Ga2PdY3Mg3 (space group #157), La-for-Y substitution, 1-in-9 replacement; OFR2; average DOS within approximately ±0.4 eV of the Fermi level: 0.722 states/eV per atom
PtGa2In6O8 (space group #225); DFT-LDA; calculated largest spacing between adjacent energy levels near the Fermi level: 0.559 eV; calculated E_gap (HOMO-LUMO): 0.559 eV
Ru6MgAs4 (space group #187), Au-for-Ru substitution (4-fold site), 1-in-18 replacement; vdW-DF-cx (remark: doubtful: it includes the strain energy of another functional's geometry); energy of substitution: 0.6 eV
TiRh2Si (space group I4/mmm); DFT (PBEsol); K_0: 240 GPa
Zn2MgS3 (space group #119), As-for-S substitution (next to 4 Zn), 6.67% As doping; HSE06 hybrid DFT; calculated largest spacing between adjacent energy levels near the Fermi level: 2.033 eV; calculated E_gap (HOMO-LUMO): 0.832 eV; net spin magnetization integrated over the cell: 1 μB; maximum atom-resolved spin moment: 0.307 μB
Zn2HgMgTe3Se (space group #1); r2SCAN meta-GGA; K_0: 46 GPa
Zn2Pd2Zr (space group #127); MACE-MPA-0 (machine-learned potential); atomic volume: 16 Å3/atom
Ni3Ti-type Pd3Ti; r2SCAN meta-GGA; average DOS within approximately ±0.4 eV of the Fermi level: 0.440 states/eV per atom
NiPdSrSb2(100) surface (space group #129), t_film = 9.0 Å; DFT (PBEsol); work function Φ: 3.9 eV
Rh2RuZr3 (space group #123), neutral Rh antisite on the Ru site, 24-atom host supercell; r2SCAN meta-GGA; average outward movement of the atoms coordinating the defect site: 0.001 Å; greatest distance moved by any host atom: 0.057 Å
Pt8Mg (space group #139), Ni-for-Pt substitution (next to 1 Mg and 11 Pt), 1-in-24 replacement; HSE06 hybrid DFT; average DOS within approximately ±0.4 eV of the Fermi level: 0.741 states/eV per atom
Sn5InNi10 (space group #71); DFT (PBEsol); average DOS within approximately ±0.4 eV of the Fermi level: 0.583 states/eV per atom; isotropic shear modulus μ (Hill approximation): 43.55 GPa; Hill Young's modulus E_H: 119.6 GPa; highest Γ-point phonon frequency of the simulation cell: 269.0 cm-1; Poisson's ratio (Voigt–Reuss–Hill average): 0.373; polycrystalline longitudinal elastic wave velocity v_l: 4.718 km/s